Computed values

RPBE on rescaled r²SCAN geometries run on Ti2AlN (P6_3/mmc), decohesion between adjacent (10-10) planes, MAX-phase structure, a corrugated cut whose sides interlock by 0.86 Å, with Al outermost on both sides (remark: not checked against measurements; this cut was chosen for its relaxed work, and a flat one may break fewer bonds) finished: rigid work of separation (both faces together, unrelaxed) = 3.38 J/m², peak traction (in rigid separation, estimated at r2SCAN's peak opening) = 26.3 GPa
PBEsol on rescaled r²SCAN geometries run on VSi2 (P6_222), decohesion between adjacent (10-11) planes, C40 structure, a corrugated cut whose sides interlock by 0.03 Å, with Si outermost on both sides (remark: not checked against measurements; may be of another magnetic state; this cut was chosen for its relaxed work, and a flat one may break fewer bonds) finished: rigid work of separation (both faces together, unrelaxed) = 5.33 J/m², peak traction (in rigid separation, estimated at r2SCAN's peak opening) = 36.2 GPa
RPBE run on W(110)/TiN/W(110) heterostructure with bcc W and a melt-and-quench TiN layer of about 5 Å, the lowest in energy of 3 small samples, listed from the bottom up, close-packed rows parallel (remark: the same calculation in r2SCAN missed its lab check; a learned potential made the glass; the film has reacted with the leads) finished: rigid work of separation (at the weakest rigid cut) = 4.37 J/m², relaxed work of separation (at the weakest rigid cut) = 3.26 J/m², rigid work of separation (between the lower W and the TiN) = 5.60 J/m², rigid work of separation (between the TiN and the upper W) = 5.04 J/m²
optB88-vdW on rescaled r²SCAN+rVV10 geometries run on C (P6_3/mmc), decohesion between adjacent (11-20) planes, graphitic structure, cut between atomic planes 1.23 Å apart (remark: not checked against measurements) finished: rigid work of separation (both faces together, unrelaxed) = 12.08 J/m², peak traction (in rigid separation, estimated at r2SCAN+rVV10's peak opening) = 109.1 GPa
r²SCAN+rVV10 on r²SCAN geometries run on LiTaO3 (R3c), cleavage on the (11-20) plane, LiNbO3-type structure, a corrugated cut whose sides interlock by 0.72 Å, with O outermost on both sides (remark: not checked against measurements) finished: rigid work of separation (both faces together, unrelaxed) = 5.51 J/m², peak traction (in rigid separation, estimated at r2SCAN's peak opening) = 35.5 GPa